Simulation summary

crystal & symmetry & case & theory & work function φ [eV] \\
\hline
cubic Y-Sc-Ag-Zn compound YScAgZn & F$\bar{4}$3m, no. 216 & (110) face, slab thickness = 4.9 Å & DFT (r2SCAN) & 3.38 \\